Calculated properties

According to rigid-ion Morse (force field), wurtzite ZnO (P63mc) (-0.8% biaxial strain in the (0001) plane) has an energy relative to the unstrained cell of 0.905 meV/atom and a mean in-plane stress, positive in tension of -1.581 GPa.
At the WC level, beta-Mg2Si (uniaxial strain ∥ [111]: +1.6%, transverse dimensions constant) shows an energy relative to the unstrained cell of 1.889 meV/atom and a uniaxial stress, positive in tension of 1.776 GPa.
At the PET-OMat-S (machine-learned potential) level, tetragonal LaC2 (I4/mmm) (+2.4% biaxial strain in the (001) plane, other dimensions held) shows an energy relative to the unstrained cell of 11.21 meV/atom and a mean in-plane stress, positive in tension of 4.048 GPa.
According to rigid-ion Morse (force field), ordered Sn0.5Ge0.5O2 (I-4m2) (ε_biax = -4.5% in the (100) plane, all other strains zero) has an energy relative to the unstrained cell of 76.92 meV/atom and a mean in-plane stress, positive in tension of -26.31 GPa.
According to revPBE+D3(BJ), wurtzite BN (biaxial ε∥ = +2%, (10-10) plane) has an energy relative to the unstrained cell of 14.56 meV/atom and a mean in-plane stress, positive in tension of 19.27 GPa.
At the PBE level, Au (Fm-3m) (-2% biaxial strain in the (001) plane) (remark: doubtful) shows an energy relative to the unstrained cell of 3.441 meV/atom.
According to PET-MAD-S 1.6+D3(BJ) (machine-learned potential), half-Heusler HfPtGe (uniaxial strain ∥ [001]: +2.4%, transverse dimensions constant) has an energy relative to the unstrained cell of 6.943 meV/atom and a uniaxial stress, positive in tension of 4.705 GPa.
According to CHGNet 0.3.0 (machine-learned potential), ordered Si0.5Ge0.25Sn0.25 (P-4m2) (biaxial ε∥ = -2%, (001) plane) has an energy relative to the unstrained cell of 2.919 meV/atom and a mean in-plane stress, positive in tension of -1.030 GPa.
According to EAM (force field), hcp Re (biaxial ε∥ = -1.2%, (0001) plane) has an energy relative to the unstrained cell of 10.12 meV/atom and a mean in-plane stress, positive in tension of -9.320 GPa.
According to r2SCAN, KTaO3 (Pm-3m) (biaxial ε∥ = -1.2%, (001) plane) has an energy relative to the unstrained cell of 6.494 meV/atom and a mean in-plane stress, positive in tension of -6.636 GPa.
At the PBE level, griceite (LiF) (under uniaxial strain of +1% in the [001] direction) shows an energy relative to the unstrained cell of 0.237 meV/atom and a uniaxial stress, positive in tension of 0.884 GPa.
At the MEAM (force field) level, fcc Ca (biaxial ε∥ = +1%, (111) plane) shows an energy relative to the unstrained cell of 0.907 meV/atom and a mean in-plane stress, positive in tension of 0.327 GPa.
According to WC, fluorite-type BaF2 (biaxial ε∥ = -1%, (111) plane) has an energy relative to the unstrained cell of 1.256 meV/atom and a mean in-plane stress, positive in tension of -1.025 GPa.
At the PBEsol level, wurtzite ZnS (P63mc) (+0.75% biaxial strain in the (0001) plane) shows an energy relative to the unstrained cell of 0.770 meV/atom and a mean in-plane stress, positive in tension of 1.160 GPa.
According to PET-OMat-S (machine-learned potential), hcp Cd (under uniaxial strain of +1.6% in the [0001] direction) has an energy relative to the unstrained cell of 0.384 meV/atom and a uniaxial stress, positive in tension of 0.338 GPa.
According to r2SCAN+D3(BJ), zinc blende GaAs (biaxial ε∥ = -2%, (001) plane) has an energy relative to the unstrained cell of 7.522 meV/atom and a mean in-plane stress, positive in tension of -2.735 GPa.
At the EAM (force field) level, C15 ZrMo2 (Fd-3m) (-1.2% biaxial strain in the (001) plane) shows an energy relative to the unstrained cell of 5.919 meV/atom and a mean in-plane stress, positive in tension of -4.415 GPa.
According to MACE-MPA-0 (machine-learned potential), ordered CdS0.5Se0.5 (P-4m2) (biaxial ε∥ = -0.8%, (001) plane) has an energy relative to the unstrained cell of 0.402 meV/atom and a mean in-plane stress, positive in tension of -0.287 GPa.
At the MACE-MPA-0+D3(BJ) (machine-learned potential) level, rock salt CaSe (Fm-3m) (under uniaxial strain of +0.75% in the [001] direction) shows an energy relative to the unstrained cell of 0.511 meV/atom and a uniaxial stress, positive in tension of 0.836 GPa.
At the MACE-MPA-0 (machine-learned potential) level, ordered Mg0.5Zn0.5O (P3m1) (biaxial ε∥ = +1.5%, (0001) plane) shows an energy relative to the unstrained cell of 3.351 meV/atom and a mean in-plane stress, positive in tension of 2.824 GPa.
At the PET-MAD-S 1.6 (machine-learned potential) level, In (I4/mmm) ([001], [100] shear strain component = +1.5%) shows an energy relative to the unstrained cell of 0.051 meV/atom and a shear stress of 0.048 GPa.
According to PBEsol, SrZn2Sb2 (P-3m1) (biaxial ε∥ = +4.5%, (0001) plane) has an energy relative to the unstrained cell of 30.20 meV/atom and a mean in-plane stress, positive in tension of 3.627 GPa.
According to PBEsol, Au2S (Pn-3m) (biaxial ε∥ = -1%, (001) plane) has an energy relative to the unstrained cell of 0.217 meV/atom and a mean in-plane stress, positive in tension of -0.140 GPa.
According to MACE-MPA-0 (machine-learned potential), TiSiC2 (P-4m2) (biaxial ε∥ = -2%, (110) plane) has an energy relative to the unstrained cell of 4.929 meV/atom and a mean in-plane stress, positive in tension of -3.517 GPa.
According to rev-vdW-DF2, C (R-3m) (biaxial ε∥ = -2%, (0001) plane) has an energy relative to the unstrained cell of 29.82 meV/atom and a mean in-plane stress, positive in tension of -26.84 GPa.
At the PET-OMAD-S+D3(BJ) (machine-learned potential) level, wurtzite GeC (P63mc) (+2% biaxial strain in the (0001) plane) shows an energy relative to the unstrained cell of 13.86 meV/atom and a mean in-plane stress, positive in tension of 9.142 GPa.
According to r2SCAN, rutile-type MgH2 ([001], [100] shear strain component = +6.75%) has an energy relative to the unstrained cell of 5.830 meV/atom and a shear stress of 2.761 GPa.
At the LDA level, B1 PbS (biaxial ε∥ = +2.4%, (001) plane) shows an energy relative to the unstrained cell of 13.54 meV/atom and a mean in-plane stress, positive in tension of 3.543 GPa.
According to rigid-ion Morse (force field), Li2O (Fm-3m) (biaxial ε∥ = -3%, (001) plane) has an energy relative to the unstrained cell of 8.200 meV/atom and a mean in-plane stress, positive in tension of -5.430 GPa.
At the PBE+D3(BJ) level, zinc blende ZnTe (biaxial ε∥ = -0.8%, (001) plane) shows an energy relative to the unstrained cell of 0.729 meV/atom and a mean in-plane stress, positive in tension of -0.514 GPa.
According to PBE, B1 NaF (uniaxial strain ∥ [111]: +2%, transverse dimensions constant) has an energy relative to the unstrained cell of 1.301 meV/atom and a uniaxial stress, positive in tension of 1.588 GPa.
At the MACE-MPA-0 (machine-learned potential) level, D022 VAl3 (biaxial ε∥ = +2%, (001) plane) shows an energy relative to the unstrained cell of 9.162 meV/atom and a mean in-plane stress, positive in tension of 4.907 GPa.